Simulation summary

With HSE06, we obtain for a mercury atom occupying a gallium lattice site in InGaZnO₄ (P2/m, no. 10) (Ga/Zn order: rows, defect charge: 0, electron spin S: 1/2, approx. point group: Cs) a combined contribution of all gallium atoms to the net spin magnetisation of -0.01 electrons, a combined contribution of all mercury atoms to the net spin magnetisation of 0.19 electrons, a combined contribution of all indium atoms to the net spin magnetisation of 0.00 electrons, a combined contribution of all oxygen atoms to the net spin magnetisation of 0.82 electrons and a combined contribution of all zinc atoms to the net spin magnetisation of 0.00 electrons.
With HSE06, we obtain for a C dangling bond (backed by three Si) with added F near the interface of Al2O3 on 4H-SiC(0001) (1.0 Å into the 4H-SiC from interface 2, the C face, (000-1), of 4H-SiC against Al2O3) (remark: one site in one model; the site was built around H, so may be tight; a lower structure may be missing; the passivant doesn't stay bonded at the defect; the defect moves or rebonds away from this site; not checked against measurements) a dissociation energy for release of a free F atom, defect charge q = -1 in both initial and final states of 4.50 eV.